DFT results

amorphous SiO2 with 4.1 OH per nm², etch step (*O)3SiF + HF(g) + H2O(g) → (*O)2SiF2 + *OH + H2O(g) (HF breaking the Si-O back bond, with H2O as the proton's relay), at a site where one Si atom starts bonded to F at 1.59, O at 1.60, O at 1.62, O at 1.63 Å, 1.45 nm² cell | transition-state theory on ωB97M-V//r2SCAN+rVV10 (remark: r2SCAN+rVV10 missed its lab check on barriers; a higher saddle may lie on the way; one patch of a glass that a learned potential made; one site of one small amorphous model; the reference surface relaxed to a lower form; the surface is metastable, as it has a lower form) | log10 of the rate constant of crossing the barrier in s⁻¹ (from the adsorbed state, 25 °C): -0.2 | log10 of the rate constant of crossing the barrier in s⁻¹ (from the adsorbed state, 250 °C): 4.7 | log10 of the rate constant of crossing the barrier in s⁻¹ (from the adsorbed state, 600 °C): 7.3